Calculated properties

When O on C's site next to Ti on Si's site in 4H-SiC [P63mc] (4H polytype, charge -1, spin 1/2, on the hexagonal site of C and the quasi-cubic site of Si, about Cs symmetry, nucleus: O with 2 Si at 1.68 Å and 1 Ti at 2.04 Å, part of the defect, 2.04 Å from the atom with the most spin) is calculated with HSE06 (remark: the sign means little, as η is near 1), the quadrupole coupling eQVzz/h of ¹⁷O is 6.26 MHz and the field-gradient asymmetry η is 0.96.
We ran PBEsol on r²SCAN+rVV10 geometries on a free-standing (100) slab of antipolar orthorhombic (Pbca) ZrO₂ with 6 cation layers (indexed on a 10.1 × 5.3 × 5.1 Å cell, with 1 × (O added as a peroxide) on each face per 27 Å² cell) (remark: not checked against measurements; the bare film is only metastable) and found that its energy change from the bare film (per O added as a peroxide, taking up O2, negative if favorable) is 0.128 eV.
When an O atom (in CH3AlClO3; bonded to 2 O) of the adsorbed product of the step O-AlMeCl* + O3 → O-AlCl(CH2-OOOH)* (earlier: AlMe2Cl monomer binds at O-H and loses Me as CH4) on α-Al₂O₃ (0001) (hydroxylated, bridging OH: 15.3 nm⁻²) (coverage 0.73 per nm²) is calculated with r²SCAN ΔSCF on r²SCAN+rVV10 geometries (remark: not checked against measurements; the product may have lower forms), the initial-state part of the O 1s shift (relative to O bonded to 2 O in gaseous O3) is -6.19 eV.
When an O atom (bonded to 4 Zn at 1.93 to 2.07 Å) in amorphous In-Ga-Zn-O (In:Ga:Zn = 1:3:6) (defect-free, quenched sample 8) is calculated with LAK on r²SCAN geometries (remark: such values missed their lab check; a learned potential made the glass), the quadrupole coupling C_Q of ¹⁷O is 1.03 MHz.